Calculated properties

RbMnICl6 (Cm) | r2SCAN+U+rVV10 | μ_0M_s: 0.13 T
PtCuAu2 (P4mm) | r2SCAN meta-GGA | avg. Bader charge (Pt): -0.27 e | avg. Bader charge (Cu): 0.40 e | avg. Bader charge (Au): -0.07 e
CsPO2Cl2 (Pnma) | HSE06 hybrid DFT | calculated smallest direct gap: 6.36 eV | calculated band gap in the presence of spin-orbit coupling: 6.33 eV
Rb2Au2PaTe4 (C2/m) | r2SCAN+rVV10 | electron effective mass for density of states calculations: 11 m_0 | effective density of states in the conduction band at 300 K: 9.7e+20 per cm³ | energy separation to the next conduction band of the same spin: 0.11 eV | hole eff. mass: 7.0 m_0 | m*_DOS,h: 7.1 m_0 | NV (300 K): 4.8e+20 per cm³
Mn(BH4)2 (P-4n2) | r2SCAN meta-GGA | effective hole mass parallel to the ab plane: 6.4 m_0 | effective mass of holes in the c direction: 27 m_0
FrMnF3 (R-3m) | r2SCAN+U | avg. Bader charge (Fr): 0.94 e | avg. Bader charge (Mn): 1.62 e | avg. Bader charge (F): -0.85 e
C19H18N2 (P-1) | r2SCAN+rVV10 shifted to the HSE06 gap | calculated onset–gap separation (E_onset − E_gap): 0.02 eV | photon energy at which the direct absorption coefficient reaches 10 μm⁻¹: 3.23 eV | α at 589 nm (direct transitions only): 0.00 per μm | ideal solar cell efficiency η (thickness L = 0.5 μm, direct absorption): 2.7 %
Eu2RuH6 (Fm-3m) | r2SCAN meta-GGA | ⟨V_Bader⟩(Eu): 19.4 Å³ | ⟨V_Bader⟩(Ru): 16.3 Å³ | ⟨V_Bader⟩(H): 8.2 Å³